Calculated properties

Task: estimate the HISS result for substitutional zinc (Zn_Hf) near the interface in an amorphous HfO$_2$-on-In$_3$GaZn$_2$O$_8$ stack, both layers amorphous (8-coordinated site (all O) in amorphous HfO$_2$, 0.9 Å away from interface 2) (remark: one site in one model; a metastable level in HSE06; the same calculation in HSE06 missed its lab check).
Answer: transition level above valence band of amorphous In3GaZn2O8 (-1/-2) 1.89 eV